Computed values

## CdCa4Ba (#123), biaxial ε∥ = -1.5%, (001) plane
DFT-PBEsol results
remark: doubtful
energy relative to the unstrained structure: 1.801 meV/atom

## ReB2-type RuB2, +2% strain applied along the [0001] axis
r²SCAN+SOC results
remark: doubtful
energy relative to the unstrained structure: 8.217 meV/atom

## Zn6Au2CuNb3 (#65), -2.4% strain applied along the [010] axis
HISS+SOC results
remark: doubtful
energy relative to the unstrained structure: 2.738 meV/atom

## AgCs3Te (#176), -1.5% strain applied along the [0001] axis
SevenNet-0 (machine-learned potential) results
energy relative to the unstrained structure: 0.901 meV/atom
uniaxial tensile stress (negative in compression): -0.384 GPa

## ZnCd5SSe5 (#146), biaxial ε∥ = +1%, (0001) plane
DFT-r2SCAN results
energy relative to the unstrained structure: 1.544 meV/atom
average in-plane stress (tensile positive): 0.900 GPa

## AuAg2 (#139), biaxial ε∥ = +3%, (001) plane
MACE-MPA-0 (machine-learned potential) results
energy relative to the unstrained structure: 5.667 meV/atom
average in-plane stress (tensile positive): 1.433 GPa

## o-HfO2 (#29), biaxial ε∥ = +1%, (100) plane
SCAN+rVV10 results
energy relative to the unstrained structure: 3.130 meV/atom
average in-plane stress (tensile positive): 4.969 GPa

## IrSr2H5 (#107), +2.4% strain applied along the [001] axis
PBEsol+D3(BJ) results
energy relative to the unstrained structure: 2.001 meV/atom
uniaxial tensile stress (negative in compression): 2.083 GPa